Relaxed structures from a DFT study of Si at the coincidence interface of Mo(110) with N-terminated WC-type TaN(0001)

They can include metastable forms and reference structures, such as a clean host or a free molecule. Learned potentials proposed many of the starting structures, and made any amorphous part.

A slab (Mo88N56SiTa42), relaxed in r2SCAN with the first 43 atoms held:
187
Lattice="0 7.7175 0 -13.6428 0 0 0 0 34.03" pbc="T T F"
Ta -7.311 0.34 13.397
Ta -13.247 1.516 13.412
Ta -2.503 2.002 13.376
Ta -5.38 2.527 13.371
Ta -8.296 3.112 13.43
Ta -0.578 4.255 13.393
Ta -3.467 4.739 13.373
Ta -6.343 5.292 13.394
Ta -12.262 6.477 13.447
Ta -1.54 6.986 13.381
Ta -4.421 7.488 13.366
Ta -10.272 0.92 13.471
Ta -11.268 3.704 13.487
Ta -9.288 5.874 13.455
N -6.949 1.996 14.668
N -7.91 4.771 14.691
N -5.987 6.945 14.685
N -8.869 7.511 14.684
N -12.034 0.483 14.808
N -1.248 0.929 14.797
N -4.09 1.382 14.767
N -9.873 2.564 14.752
N -13.005 3.226 14.801
N -2.207 3.646 14.785
N -5.044 4.138 14.751
N -0.305 5.943 14.792
N -3.147 6.373 14.777
N -10.993 5.407 14.867
Mo -2.553 1.939 16.229
Mo -5.4 2.187 16.242
Mo -0.736 4.326 16.245
Mo -3.5 4.634 16.224
Mo -1.613 6.983 16.233
Mo -4.436 7.294 16.222
Mo -13.432 1.659 16.27
Mo -9.119 4.539 16.331
Mo -6.352 4.677 16.347
Mo -12.505 6.724 16.314
Mo -10.798 1.793 16.408
Mo -8.129 2.03 16.39
Mo -9.86 7.12 16.394
Mo -7.203 7.239 16.376
Mo -11.783 4.179 16.456
N -1.131 0.95 6.516
N -4.055 1.506 6.497
N -6.983 2.056 6.526
N -12.826 3.148 6.546
N -2.105 3.708 6.506
N -5.031 4.263 6.503
N -7.957 4.809 6.542
N -0.157 5.908 6.531
N -3.08 6.466 6.499
N -6.007 7.019 6.512
N -11.853 0.388 6.556
N -9.905 2.596 6.564
N -10.879 5.349 6.565
N -8.931 7.561 6.554
Ta -2.457 2.037 7.529
Ta -5.388 2.59 7.528
Ta -3.433 4.795 7.524
Ta -6.365 5.344 7.542
Ta -1.482 6.996 7.541
Ta -4.41 7.551 7.521
Ta -7.344 0.38 7.556
Ta -10.271 0.921 7.597
Ta -13.181 1.476 7.572
Ta -8.321 3.133 7.576
Ta -11.241 3.676 7.599
Ta -0.509 4.236 7.556
Ta -9.297 5.885 7.59
Ta -12.211 6.433 7.587
N -1.174 0.915 9.124
N -4.11 1.458 9.103
N -7.05 2.009 9.132
N -2.151 3.668 9.113
N -5.091 4.213 9.109
N -8.026 4.767 9.149
N -0.198 5.879 9.139
N -3.13 6.421 9.105
N -6.071 6.968 9.118
N -11.9 0.367 9.166
N -9.968 2.568 9.173
N -12.867 3.125 9.156
N -10.934 5.325 9.175
N -8.999 7.526 9.162
Ta -7.361 0.352 10.521
Ta -13.203 1.473 10.535
Ta -2.483 2.011 10.493
Ta -5.409 2.554 10.493
Ta -8.336 3.112 10.542
Ta -0.534 4.226 10.519
Ta -3.458 4.762 10.489
Ta -6.385 5.311 10.509
Ta -1.508 6.977 10.504
Ta -4.433 7.515 10.487
Ta -10.284 0.916 10.566
Ta -11.256 3.676 10.572
Ta -9.31 5.872 10.558
Ta -12.229 6.434 10.555
N -4.101 1.441 11.929
N -2.164 3.663 11.944
N -5.073 4.197 11.937
N -3.132 6.407 11.932
N -6.044 6.954 11.939
N -11.914 0.385 12.007
N -1.191 0.92 11.956
N -7.022 2.002 11.95
N -9.959 2.572 12.016
N -12.885 3.145 11.994
N -8.001 4.765 11.974
N -10.94 5.336 12.027
N -0.218 5.893 11.973
N -8.981 7.523 11.99
Mo -0.847 0.586 18.504
Mo -6.307 0.713 18.496
Mo -3.575 0.689 18.473
Mo -1.763 3.2 18.491
Mo -7.241 3.282 18.494
Mo -4.482 3.281 18.483
Mo -13.585 5.705 18.544
Mo -8.166 5.828 18.527
Mo -2.664 5.806 18.476
Mo -5.4 5.858 18.475
Mo -11.801 0.554 18.598
Mo -9.065 0.66 18.605
Mo -12.707 3.114 18.62
Mo -9.972 3.196 18.627
Mo -10.88 5.73 18.611
Mo -5.416 1.986 20.735
Mo -2.691 1.951 20.738
Mo -3.6 4.545 20.722
Mo -4.499 7.122 20.726
Mo -1.783 7.086 20.738
Mo -13.613 1.927 20.778
Mo -10.864 1.917 20.822
Mo -8.127 1.949 20.793
Mo -11.787 4.493 20.819
Mo -9.038 4.5 20.789
Mo -6.322 4.549 20.755
Mo -0.883 4.512 20.763
Mo -12.702 7.065 20.787
Mo -9.95 7.07 20.803
Mo -7.22 7.105 20.768
Mo -11.786 0.648 23.015
Mo -0.883 0.649 22.984
Mo -9.037 0.667 23.025
Mo -6.317 0.66 22.973
Mo -3.607 0.653 22.95
Mo -12.705 3.218 23.005
Mo -9.947 3.22 23.037
Mo -7.234 3.233 23.012
Mo -4.51 3.232 22.962
Mo -1.795 3.223 22.976
Mo -13.615 5.793 22.991
Mo -10.867 5.792 23.014
Mo -8.143 5.797 23.007
Mo -5.424 5.787 22.979
Mo -2.706 5.802 22.98
Mo -13.611 1.941 25.242
Mo -2.696 1.931 25.204
Mo -5.413 1.96 25.188
Mo -11.784 4.522 25.23
Mo -6.321 4.496 25.24
Mo -3.603 4.501 25.216
Mo -0.883 4.509 25.232
Mo -12.705 7.085 25.236
Mo -9.967 7.101 25.245
Mo -7.24 7.075 25.184
Mo -4.535 7.088 25.221
Mo -1.788 7.085 25.217
Mo -8.094 1.935 25.31
Mo -10.874 1.951 25.253
Mo -9.016 4.507 25.279
Mo -9.096 0.621 27.297
Si -6.321 0.608 27.291
Mo -3.614 0.63 27.32
Mo -4.474 3.195 27.323
Mo -5.35 5.821 27.279
Mo -2.686 5.797 27.347
Mo -8.086 5.906 27.305
Mo -11.817 0.611 27.367
Mo -0.898 0.669 27.36
Mo -12.657 3.214 27.367
Mo -1.863 3.221 27.353
Mo -10.067 3.267 27.356
Mo -13.618 5.779 27.353
Mo -10.89 5.79 27.361

A slab (Mo88N56SiTa42), relaxed in r2SCAN with the first 43 atoms held:
187
Lattice="0 7.7175 0 -13.6428 0 0 0 0 34.03" pbc="T T F"
Ta -7.311 0.34 13.397
Ta -13.247 1.516 13.412
Ta -2.503 2.002 13.376
Ta -5.38 2.527 13.371
Ta -8.296 3.112 13.43
Ta -0.578 4.255 13.393
Ta -3.467 4.739 13.373
Ta -6.343 5.292 13.394
Ta -12.262 6.477 13.447
Ta -1.54 6.986 13.381
Ta -4.421 7.488 13.366
Ta -10.272 0.92 13.471
Ta -11.268 3.704 13.487
Ta -9.288 5.874 13.455
N -6.949 1.996 14.668
N -7.91 4.771 14.691
N -5.987 6.945 14.685
N -8.869 7.511 14.684
N -12.034 0.483 14.808
N -1.248 0.929 14.797
N -4.09 1.382 14.767
N -9.873 2.564 14.752
N -13.005 3.226 14.801
N -2.207 3.646 14.785
N -5.044 4.138 14.751
N -0.305 5.943 14.792
N -3.147 6.373 14.777
N -10.993 5.407 14.867
Mo -2.553 1.939 16.229
Mo -5.4 2.187 16.242
Mo -0.736 4.326 16.245
Mo -3.5 4.634 16.224
Mo -1.613 6.983 16.233
Mo -4.436 7.294 16.222
Mo -13.432 1.659 16.27
Mo -9.119 4.539 16.331
Mo -6.352 4.677 16.347
Mo -12.505 6.724 16.314
Mo -10.798 1.793 16.408
Mo -8.129 2.03 16.39
Mo -9.86 7.12 16.394
Mo -7.203 7.239 16.376
Mo -11.783 4.179 16.456
N -1.131 0.949 6.517
N -4.056 1.506 6.498
N -6.983 2.056 6.526
N -12.826 3.148 6.546
N -2.105 3.708 6.506
N -5.031 4.263 6.503
N -7.957 4.809 6.542
N -0.158 5.907 6.531
N -3.08 6.466 6.499
N -6.008 7.019 6.512
N -11.853 0.388 6.556
N -9.905 2.596 6.564
N -10.879 5.349 6.565
N -8.932 7.561 6.554
Ta -2.457 2.037 7.529
Ta -5.388 2.59 7.528
Ta -3.433 4.795 7.524
Ta -6.366 5.344 7.542
Ta -1.483 6.996 7.541
Ta -4.41 7.551 7.521
Ta -7.344 0.38 7.556
Ta -10.271 0.921 7.597
Ta -13.181 1.476 7.572
Ta -8.321 3.133 7.576
Ta -11.241 3.676 7.599
Ta -0.509 4.236 7.556
Ta -9.297 5.885 7.591
Ta -12.211 6.433 7.587
N -1.174 0.915 9.124
N -4.11 1.458 9.103
N -7.05 2.009 9.132
N -2.151 3.668 9.113
N -5.091 4.213 9.109
N -8.026 4.767 9.149
N -0.197 5.879 9.139
N -3.129 6.421 9.105
N -6.071 6.968 9.118
N -11.9 0.367 9.166
N -9.968 2.568 9.173
N -12.867 3.125 9.156
N -10.934 5.325 9.175
N -8.999 7.525 9.162
Ta -7.361 0.352 10.521
Ta -13.203 1.473 10.535
Ta -2.483 2.011 10.493
Ta -5.409 2.554 10.493
Ta -8.336 3.112 10.542
Ta -0.534 4.226 10.519
Ta -3.458 4.762 10.489
Ta -6.385 5.311 10.509
Ta -1.508 6.977 10.504
Ta -4.433 7.515 10.487
Ta -10.284 0.916 10.566
Ta -11.256 3.676 10.572
Ta -9.31 5.872 10.558
Ta -12.229 6.434 10.555
N -4.101 1.441 11.929
N -2.164 3.663 11.944
N -5.073 4.196 11.937
N -3.132 6.407 11.932
N -6.044 6.954 11.939
N -11.914 0.385 12.007
N -1.191 0.92 11.955
N -7.022 2.002 11.95
N -9.959 2.572 12.016
N -12.885 3.145 11.994
N -8.001 4.765 11.974
N -10.94 5.336 12.027
N -0.218 5.893 11.973
N -8.981 7.523 11.99
Mo -0.847 0.587 18.503
Mo -6.307 0.713 18.497
Mo -3.577 0.693 18.471
Mo -1.765 3.204 18.493
Mo -7.242 3.284 18.495
Mo -4.482 3.282 18.484
Mo -13.584 5.707 18.54
Mo -8.164 5.83 18.527
Mo -2.665 5.811 18.476
Mo -5.4 5.859 18.477
Mo -11.801 0.554 18.596
Mo -9.063 0.661 18.604
Mo -12.708 3.116 18.621
Mo -9.972 3.195 18.627
Mo -10.877 5.731 18.612
Mo -5.416 1.988 20.734
Mo -2.691 1.951 20.736
Mo -3.605 4.545 20.731
Mo -4.502 7.123 20.732
Mo -1.782 7.092 20.732
Mo -13.611 1.929 20.774
Mo -10.862 1.919 20.821
Mo -8.124 1.951 20.796
Mo -11.789 4.493 20.815
Mo -9.034 4.505 20.795
Mo -0.888 4.514 20.764
Mo -6.321 4.552 20.753
Mo -12.702 7.067 20.785
Mo -9.949 7.068 20.802
Mo -7.225 7.103 20.768
Mo -4.511 3.234 22.948
Mo -11.787 0.647 23.008
Mo -9.037 0.663 23.026
Mo -6.317 0.656 22.985
Mo -3.606 0.656 22.951
Mo -0.891 0.654 22.992
Mo -12.703 3.222 23
Mo -9.955 3.226 23.024
Mo -7.229 3.235 23.012
Mo -1.79 3.228 22.968
Mo -13.619 5.797 22.99
Mo -10.868 5.796 23.012
Mo -8.13 5.799 23.028
Mo -5.431 5.8 22.991
Mo -2.7 5.808 22.971
Mo -13.611 1.937 25.23
Mo -8.138 1.942 25.248
Mo -5.432 1.95 25.187
Mo -2.721 1.964 25.222
Mo -11.789 4.519 25.231
Mo -3.589 4.537 25.17
Mo -0.869 4.51 25.226
Mo -12.708 7.085 25.231
Mo -9.963 7.087 25.247
Mo -7.223 7.1 25.245
Mo -4.512 7.093 25.221
Mo -1.797 7.082 25.229
Mo -10.879 1.946 25.254
Mo -9.021 4.497 25.268
Mo -6.295 4.486 25.288
Mo -9.049 0.592 27.32
Mo -0.885 0.644 27.348
Mo -6.262 0.701 27.332
Mo -3.602 0.702 27.325
Mo -10.036 3.226 27.333
Mo -1.786 3.193 27.331
Si -4.442 3.257 27.288
Mo -2.713 5.763 27.346
Mo -8.137 5.879 27.329
Mo -5.414 5.916 27.307
Mo -11.823 0.635 27.359
Mo -12.679 3.209 27.369
Mo -13.627 5.77 27.355
Mo -10.905 5.776 27.353

A slab (Mo88N56SiTa42), relaxed in r2SCAN with the first 43 atoms held:
187
Lattice="0 7.7175 0 -13.6428 0 0 0 0 34.03" pbc="T T F"
Ta -7.311 0.34 13.397
Ta -13.247 1.516 13.412
Ta -2.503 2.002 13.376
Ta -5.38 2.527 13.371
Ta -8.296 3.112 13.43
Ta -0.578 4.255 13.393
Ta -3.467 4.739 13.373
Ta -6.343 5.292 13.394
Ta -12.262 6.477 13.447
Ta -1.54 6.986 13.381
Ta -4.421 7.488 13.366
Ta -10.272 0.92 13.471
Ta -11.268 3.704 13.487
Ta -9.288 5.874 13.455
N -6.949 1.996 14.668
N -7.91 4.771 14.691
N -5.987 6.945 14.685
N -8.869 7.511 14.684
N -12.034 0.483 14.808
N -1.248 0.929 14.797
N -4.09 1.382 14.767
N -9.873 2.564 14.752
N -13.005 3.226 14.801
N -2.207 3.646 14.785
N -5.044 4.138 14.751
N -0.305 5.943 14.792
N -3.147 6.373 14.777
N -10.993 5.407 14.867
Mo -2.553 1.939 16.229
Mo -5.4 2.187 16.242
Mo -0.736 4.326 16.245
Mo -3.5 4.634 16.224
Mo -1.613 6.983 16.233
Mo -4.436 7.294 16.222
Mo -13.432 1.659 16.27
Mo -9.119 4.539 16.331
Mo -6.352 4.677 16.347
Mo -12.505 6.724 16.314
Mo -10.798 1.793 16.408
Mo -8.129 2.03 16.39
Mo -9.86 7.12 16.394
Mo -7.203 7.239 16.376
Mo -11.783 4.179 16.456
N -1.13 0.949 6.517
N -4.054 1.506 6.498
N -6.981 2.056 6.526
N -12.825 3.148 6.547
N -2.104 3.708 6.507
N -5.03 4.263 6.503
N -7.956 4.809 6.542
N -0.156 5.907 6.531
N -3.079 6.466 6.499
N -6.006 7.019 6.512
N -11.852 0.388 6.557
N -9.904 2.596 6.564
N -10.877 5.349 6.565
N -8.93 7.561 6.554
Ta -2.456 2.037 7.529
Ta -5.387 2.59 7.528
Ta -3.432 4.795 7.524
Ta -6.365 5.344 7.542
Ta -1.482 6.996 7.541
Ta -4.409 7.552 7.521
Ta -7.343 0.38 7.556
Ta -10.27 0.921 7.597
Ta -13.18 1.476 7.572
Ta -8.32 3.133 7.576
Ta -11.241 3.676 7.6
Ta -0.509 4.236 7.557
Ta -9.296 5.885 7.591
Ta -12.211 6.433 7.587
N -1.173 0.915 9.124
N -4.11 1.458 9.104
N -7.05 2.009 9.132
N -2.151 3.669 9.113
N -5.091 4.213 9.109
N -8.026 4.768 9.15
N -0.197 5.879 9.139
N -3.129 6.421 9.106
N -6.071 6.968 9.118
N -11.9 0.367 9.166
N -9.968 2.568 9.173
N -12.867 3.125 9.156
N -10.934 5.325 9.175
N -8.999 7.526 9.162
Ta -7.361 0.352 10.521
Ta -13.202 1.473 10.536
Ta -2.483 2.011 10.494
Ta -5.409 2.554 10.493
Ta -8.336 3.112 10.542
Ta -0.533 4.226 10.519
Ta -3.458 4.762 10.489
Ta -6.385 5.311 10.509
Ta -1.508 6.977 10.504
Ta -4.433 7.515 10.487
Ta -10.284 0.916 10.566
Ta -11.256 3.676 10.572
Ta -9.31 5.872 10.558
Ta -12.229 6.434 10.555
N -4.101 1.441 11.929
N -2.164 3.663 11.943
N -5.073 4.197 11.937
N -3.132 6.407 11.933
N -6.044 6.954 11.939
N -11.914 0.385 12.007
N -1.191 0.92 11.956
N -7.022 2.002 11.95
N -9.959 2.572 12.016
N -12.886 3.145 11.994
N -8.001 4.766 11.974
N -10.94 5.336 12.027
N -0.218 5.894 11.973
N -8.981 7.523 11.99
Mo -0.844 0.586 18.498
Mo -6.307 0.71 18.495
Mo -3.577 0.685 18.474
Mo -1.766 3.197 18.494
Mo -7.24 3.282 18.497
Mo -4.485 3.279 18.481
Mo -13.589 5.703 18.547
Mo -8.166 5.826 18.527
Mo -2.664 5.803 18.479
Mo -5.403 5.852 18.476
Mo -11.802 0.554 18.598
Mo -9.062 0.657 18.605
Mo -12.706 3.115 18.62
Mo -9.973 3.195 18.628
Mo -10.877 5.727 18.611
Mo -5.419 1.97 20.735
Mo -2.687 1.95 20.726
Mo -3.601 4.536 20.717
Mo -4.502 7.119 20.73
Mo -1.785 7.092 20.732
Mo -13.625 1.931 20.787
Mo -10.871 1.918 20.819
Mo -8.132 1.94 20.792
Mo -11.794 4.488 20.817
Mo -9.037 4.496 20.798
Mo -6.32 4.545 20.758
Mo -0.88 4.51 20.759
Mo -12.7 7.064 20.789
Mo -9.954 7.062 20.808
Mo -7.213 7.086 20.781
Mo -4.521 3.203 22.937
Mo -2.681 5.811 22.928
Mo -9.055 0.647 23.003
Mo -6.329 0.631 22.963
Mo -3.611 0.641 22.951
Mo -11.798 0.654 23.009
Mo -0.884 0.658 22.982
Mo -12.703 3.221 23.007
Mo -9.963 3.228 23.029
Mo -7.223 3.22 23.002
Mo -1.817 3.233 22.993
Mo -13.62 5.81 22.991
Mo -10.871 5.789 23.029
Mo -8.141 5.796 23.024
Mo -5.401 5.759 23.008
Si -3.547 4.575 25.037
Mo -8.145 1.905 25.189
Mo -5.435 1.861 25.167
Mo -13.629 1.952 25.242
Mo -2.722 1.982 25.186
Mo -0.871 4.541 25.215
Mo -7.222 7.042 25.206
Mo -9.98 7.076 25.239
Mo -4.508 7.067 25.166
Mo -1.823 7.115 25.236
Mo -10.879 1.938 25.271
Mo -6.271 4.422 25.292
Mo -11.809 4.528 25.257
Mo -9.017 4.475 25.282
Mo -12.711 7.103 25.259
Mo -4.58 3.59 27.103
Mo -1.846 3.318 27.242
Mo -8.974 0.629 27.333
Mo -9.971 3.19 27.32
Mo -10.865 5.804 27.347
Mo -8.167 5.788 27.29
Mo -2.701 5.905 27.282
Mo -11.803 0.646 27.372
Mo -0.892 0.723 27.361
Mo -3.701 0.847 27.36
Mo -12.723 3.261 27.359
Mo -0.033 5.858 27.371
Mo -6.764 2.063 27.486
Mo -5.851 7.404 27.481

A slab (Mo89N56SiTa42), relaxed in r2SCAN with the first 43 atoms held:
188
Lattice="0 7.7175 0 -13.6428 0 0 0 0 34.03" pbc="T T F"
Ta -7.311 0.34 13.397
Ta -13.247 1.516 13.412
Ta -2.503 2.002 13.376
Ta -5.38 2.527 13.371
Ta -8.296 3.112 13.43
Ta -0.578 4.255 13.393
Ta -3.467 4.739 13.373
Ta -6.343 5.292 13.394
Ta -12.262 6.477 13.447
Ta -1.54 6.986 13.381
Ta -4.421 7.488 13.366
Ta -10.272 0.92 13.471
Ta -11.268 3.704 13.487
Ta -9.288 5.874 13.455
N -6.949 1.996 14.668
N -7.91 4.771 14.691
N -5.987 6.945 14.685
N -8.869 7.511 14.684
N -12.034 0.483 14.808
N -1.248 0.929 14.797
N -4.09 1.382 14.767
N -9.873 2.564 14.752
N -13.005 3.226 14.801
N -2.207 3.646 14.785
N -5.044 4.138 14.751
N -0.305 5.943 14.792
N -3.147 6.373 14.777
N -10.993 5.407 14.867
Mo -2.553 1.939 16.229
Mo -5.4 2.187 16.242
Mo -0.736 4.326 16.245
Mo -3.5 4.634 16.224
Mo -1.613 6.983 16.233
Mo -4.436 7.294 16.222
Mo -13.432 1.659 16.27
Mo -9.119 4.539 16.331
Mo -6.352 4.677 16.347
Mo -12.505 6.724 16.314
Mo -10.798 1.793 16.408
Mo -8.129 2.03 16.39
Mo -9.86 7.12 16.394
Mo -7.203 7.239 16.376
Mo -11.783 4.179 16.456
Si -11.546 2.052 5.477
N -11.844 0.552 6.412
N -10.104 2.55 6.419
N -12.719 3.045 6.403
N -1.142 0.936 6.53
N -4.089 1.486 6.506
N -7.051 2.045 6.523
N -2.077 3.675 6.501
N -5.04 4.253 6.517
N -8.006 4.77 6.528
N -0.139 5.91 6.502
N -3.112 6.453 6.501
N -6.03 6.978 6.515
N -10.907 5.381 6.556
N -8.979 7.567 6.563
Ta -2.467 2.032 7.515
Ta -5.425 2.574 7.532
Ta -3.409 4.764 7.516
Ta -6.398 5.305 7.542
Ta -1.471 6.954 7.531
Ta -4.422 7.533 7.525
Ta -7.34 0.372 7.55
Ta -13.253 1.461 7.648
Ta -8.387 3.105 7.584
Ta -0.453 4.232 7.553
Ta -9.289 5.872 7.569
Ta -12.208 6.491 7.576
Ta -10.217 0.888 7.675
Ta -11.234 3.779 7.677
N -11.9 0.367 9.143
N -1.176 0.914 9.136
N -4.113 1.451 9.102
N -7.041 2.011 9.127
N -12.876 3.14 9.134
N -2.157 3.671 9.109
N -5.091 4.202 9.109
N -8.013 4.76 9.144
N -0.202 5.875 9.129
N -3.13 6.415 9.101
N -6.068 6.964 9.114
N -9.946 2.58 9.153
N -10.934 5.338 9.194
N -8.985 7.525 9.178
Ta -7.356 0.351 10.523
Ta -13.203 1.477 10.539
Ta -2.486 2.01 10.493
Ta -5.408 2.551 10.495
Ta -8.329 3.113 10.54
Ta -0.538 4.228 10.512
Ta -3.461 4.759 10.487
Ta -6.382 5.308 10.508
Ta -1.511 6.975 10.502
Ta -4.433 7.511 10.486
Ta -10.282 0.92 10.57
Ta -11.256 3.679 10.576
Ta -9.306 5.873 10.56
Ta -12.232 6.437 10.55
N -4.1 1.44 11.929
N -2.165 3.662 11.942
N -5.073 4.195 11.938
N -3.132 6.406 11.932
N -6.043 6.953 11.938
N -11.914 0.387 12.006
N -1.192 0.92 11.955
N -7.023 2.002 11.951
N -9.958 2.573 12.015
N -12.887 3.147 11.993
N -8.001 4.764 11.972
N -10.941 5.338 12.026
N -0.218 5.893 11.97
N -8.981 7.524 11.99
Mo -0.846 0.586 18.5
Mo -6.305 0.712 18.495
Mo -3.575 0.688 18.474
Mo -1.766 3.199 18.495
Mo -7.24 3.283 18.494
Mo -4.483 3.28 18.481
Mo -13.589 5.703 18.544
Mo -8.165 5.828 18.525
Mo -2.664 5.805 18.478
Mo -5.4 5.855 18.477
Mo -11.802 0.551 18.596
Mo -9.061 0.661 18.605
Mo -12.706 3.113 18.62
Mo -9.973 3.195 18.625
Mo -10.877 5.729 18.612
Mo -5.415 1.982 20.74
Mo -2.687 1.954 20.735
Mo -3.601 4.541 20.729
Mo -4.5 7.121 20.733
Mo -1.785 7.086 20.745
Mo -13.616 1.924 20.777
Mo -10.867 1.918 20.819
Mo -8.128 1.941 20.788
Mo -11.796 4.487 20.811
Mo -9.035 4.5 20.796
Mo -6.317 4.547 20.76
Mo -0.881 4.51 20.762
Mo -12.7 7.063 20.788
Mo -9.953 7.063 20.802
Mo -7.216 7.101 20.769
Mo -11.792 0.642 23.01
Mo -3.604 0.647 22.954
Mo -0.88 0.646 22.986
Mo -9.043 0.657 23.006
Mo -6.32 0.656 22.98
Mo -12.701 3.216 23.009
Mo -9.965 3.223 23.01
Mo -7.22 3.243 23.009
Mo -4.507 3.219 22.973
Mo -1.798 3.222 22.983
Mo -13.618 5.791 23
Mo -10.867 5.792 23.019
Mo -8.138 5.807 23.015
Mo -5.426 5.787 22.982
Mo -2.694 5.794 22.966
Mo -13.611 1.938 25.246
Mo -8.146 1.924 25.18
Mo -5.434 1.954 25.211
Mo -2.691 1.954 25.199
Mo -11.788 4.503 25.25
Mo -3.623 4.54 25.223
Mo -0.878 4.513 25.235
Mo -9.964 7.061 25.23
Mo -7.196 7.07 25.237
Mo -4.495 7.092 25.157
Mo -1.796 7.105 25.241
Mo -10.864 1.909 25.265
Mo -9.026 4.48 25.253
Mo -6.316 4.511 25.267
Mo -12.701 7.076 25.251
Mo -3.686 0.707 27.341
Mo -9.955 3.152 27.327
Mo -1.813 3.234 27.341
Mo -4.412 3.287 27.313
Mo -8.249 5.703 27.338
Mo -2.716 5.857 27.312
Mo -11.784 0.614 27.365
Mo -8.978 0.561 27.36
Mo -0.89 0.679 27.356
Mo -12.672 3.235 27.362
Mo -10.862 5.774 27.355
Mo -0.003 5.779 27.358
Mo -6.751 1.768 27.519
Mo -5.88 7.165 27.528
